| Compound | Symmetry | Case | Method | Remark | Result |
|---|---|---|---|---|---|
| ThCr2Si2-type LaCo2P2 | I4/mmm | at 4 GPa | PBEsol | - | V/N 14.9 Å3/atom |
| monoclinic LuScNb2O8 | Cm | - | r2SCAN+D3(BJ)-ATM | doubtful | hole conductivity effective mass (directional harmonic mean) 4.200 m0 |
| 2H-VSe2 | - | - | MS0 | - | net spin moment 0.33 μB/atom |
| CsErS2 | R-3m | -2.4% biaxial strain in the (0001) plane | PET-OMat-S (machine-learned potential) | - | V/N 27.8 Å3/atom |
| monoclinic PtCuTe4 | P2/m | - | PET-OMat-S (machine-learned potential) | - | V/N 25.1 Å3/atom |
| Cd3HgTl4Cl4 | I-42m | +1.2% biaxial strain in the (001) plane | PBEsol | - | lowest optical-branch frequency at the BZ center (negative for an imaginary mode) 10.91 cm^-1 |
| orthorhombic BeGePAs | I212121 | - | WC | - | calculated band gap E_g 0.64 eV |
| Ba3SSe2 | C2/c | - | PBEsol | - | enthalpy of formation -2.10 eV/atom |
| monoclinic CaPbSn2Te4 | P2/m | - | PET-OMAD-S (machine-learned potential) | without LO-TO splitting | highest-frequency Γ mode without LO–TO splitting 167 cm^-1 |
| rhombohedral Co3Ge2 | R-3m | - | HSE06 | doubtful: it relaxed to a cell whose proportions differ from the given one's by over 8% | calculated band gap E_g 0.00 eV |
| tetragonal Ca4AsSeSCl | I-4m2 | - | r2SCAN+D3(BJ) | - | V/N 24.7 Å3/atom |
| tetragonal Ti4NbCo | P4/mmm | - | r2SCAN | - | net spin moment 0.07 μB/atom |